Task: estimate the hybrid DFT (HSE06) result for the (100) surface of V3Mo4 (space group I4/mmm) (7.6 Å film) (remark: doubtful: it includes the strain energy of another functional's geometry).
Answer: surface energy 3.45 J/m2